DFT results

AlGa3Hf4 [Pmm2] was studied in DFT (r2SCAN), where its Ga–Al nearest-neighbor distance equals 2.50 angstrom, its shortest Ga–Ga distance equals 2.50 angstrom and its Hf–Ga nearest-neighbor distance equals 2.76 angstrom.
InAuPr [P-62m] was studied in DFT (r2SCAN), where its spectral reflectance R(λ) at 450 nm equals 52 %, its spectral reflectance R(λ) at 550 nm equals 51 %, its spectral reflectance R(λ) at 633 nm equals 56 % and its spectral reflectance R(λ) at 650 nm equals 56 %.
Within DFT (r2SCAN), Ga4Ni4Eu3 [I-43m] is found to have an abs(CQ) for Ni of 0.897 MHz, a highest pure quadrupole resonance frequency of nickel of 0.494 MHz, a principal component of the electric field gradient at the gallium site of -9.02 ×10²¹ V/m², an electric field gradient asymmetry η at the gallium nucleus of 0.03, an abs(CQ) for Ga of 37.3 MHz and a highest pure quadrupole resonance frequency of gallium of 18.7 MHz.
Within r2SCAN+rVV10, BiAgCeS4 [Imma] is found to have a B/G of 3.75, a longitudinal wave speed cL of 3.89 km s⁻¹, a shear sound velocity of 1.72 km s⁻¹, a mean sound velocity vm of 1.95 km s⁻¹, a Debye temperature of 196 K and an amorphous limit of the lattice thermal conductivity of 0.47 W/m·K.